{"formula": "P42/mnm phase of SnO2 in which sulfur substitutes for 1.04% of the oxygen atoms (5.7×10²⁰ dopants per cm³)", "case": "periodic array of neutral dopants, undoped r2SCAN lattice, site symmetry m, no SOC", "xc": "r2SCAN meta-GGA", "remark": "not checked against measurements; another form is close in energy, and other methods may prefer it", "calculated mean energy of the S p level in the gap (above the valence band edge) [eV]": 0.39, "calculated bottom of the S p level in the gap (above the valence band edge) [eV]": 0.38, "calculated top of the S p level in the gap (above the valence band edge) [eV]": 0.41, "filling of the S p level in the gap [%]": 100, "share on S of the S p level in the gap [%]": 47}